DFT results

(1 0 0) Li2SrGeS4 surface [I-42m, tetragonal], terminated by 2 S, with Li2SrGe beneath, from the bulk band edges; HSE06 hybrid DFT; E_vac − E_VBM 7.20 eV